Within r2SCAN meta-GGA, NdAsO4 in I41/a is found to have a r.m.s. amplitude of thermal vibration of Nd along the c-axis at T = 298 K of 0.061 Å, a root-mean-square displacement of neodymium perpendicular to the c axis at 298 K of 0.067 Å, a r.m.s. amplitude of thermal vibration of As along the c-axis at T = 298 K of 0.064 Å, a root-mean-square displacement of arsenic perpendicular to the c axis at 298 K of 0.058 Å, a r.m.s. amplitude of thermal vibration of O along the c-axis at T = 298 K of 0.083 Å and a root-mean-square displacement of oxygen perpendicular to the c axis at 298 K of 0.083 Å.
Within r2SCAN meta-GGA, ScVCo2Sb2 in Pmn21 is found to have an rms displacement of Co along the a axis at 298 K of 0.066 Å, a √⟨u_b²⟩ of Co at 298 K of 0.067 Å, a r.m.s. amplitude of thermal vibration of Co along the c-axis at T = 298 K of 0.065 Å, an rms displacement of Sb along the a axis at 298 K of 0.064 Å, a √⟨u_b²⟩ of Sb at 298 K of 0.065 Å and a r.m.s. amplitude of thermal vibration of Sb along the c-axis at T = 298 K of 0.063 Å.
Ti2AlC in R-3m was studied in r2SCAN meta-GGA, where its r.m.s. amplitude of thermal vibration of Ti along the c-axis at T = 298 K equals 0.059 Å, its root-mean-square displacement of titanium perpendicular to the c axis at 298 K equals 0.057 Å, its r.m.s. amplitude of thermal vibration of Al along the c-axis at T = 298 K equals 0.067 Å, its root-mean-square displacement of aluminum perpendicular to the c axis at 298 K equals 0.101 Å, its r.m.s. amplitude of thermal vibration of C along the c-axis at T = 298 K equals 0.069 Å and its root-mean-square displacement of carbon perpendicular to the c axis at 298 K equals 0.060 Å.
ordered BaHf0.5Zr0.5N2 in P4mm was studied in r2SCAN meta-GGA, where its r.m.s. amplitude of thermal vibration of N along the c-axis at T = 298 K equals 0.094 Å and its root-mean-square displacement of nitrogen perpendicular to the c axis at 298 K equals 0.092 Å.
La2OS2 in P21/c was studied in r2SCAN meta-GGA, where its rms displacement of S along the a axis at 298 K equals 0.094 Å, its √⟨u_b²⟩ of S at 298 K equals 0.095 Å and its r.m.s. amplitude of thermal vibration of S along the c-axis at T = 298 K equals 0.092 Å.
MnGe2Se4 in R-3m was studied in r2SCAN+rVV10, where its r.m.s. amplitude of thermal vibration of Mn along the c-axis at T = 298 K equals 0.098 Å, its root-mean-square displacement of manganese perpendicular to the c axis at 298 K equals 0.097 Å, its r.m.s. amplitude of thermal vibration of Ge along the c-axis at T = 298 K equals 0.126 Å, its root-mean-square displacement of germanium perpendicular to the c axis at 298 K equals 0.109 Å, its r.m.s. amplitude of thermal vibration of Se along the c-axis at T = 298 K equals 0.110 Å and its root-mean-square displacement of selenium perpendicular to the c axis at 298 K equals 0.102 Å.
Within r2SCAN meta-GGA, CaZn2Si2O7·H2O in Aea2 is found to have an rms displacement of Ca along the a axis at 298 K of 0.099 Å, a √⟨u_b²⟩ of Ca at 298 K of 0.084 Å, a r.m.s. amplitude of thermal vibration of Ca along the c-axis at T = 298 K of 0.086 Å, an rms displacement of Zn along the a axis at 298 K of 0.082 Å, a √⟨u_b²⟩ of Zn at 298 K of 0.082 Å and a r.m.s. amplitude of thermal vibration of Zn along the c-axis at T = 298 K of 0.091 Å.
Within r2SCAN meta-GGA, YNbRh2Bi2 in Pmn21 is found to have an rms displacement of Y along the a axis at 298 K of 0.072 Å, a √⟨u_b²⟩ of Y at 298 K of 0.076 Å, a r.m.s. amplitude of thermal vibration of Y along the c-axis at T = 298 K of 0.072 Å, an rms displacement of Nb along the a axis at 298 K of 0.071 Å, a √⟨u_b²⟩ of Nb at 298 K of 0.067 Å and a r.m.s. amplitude of thermal vibration of Nb along the c-axis at T = 298 K of 0.068 Å.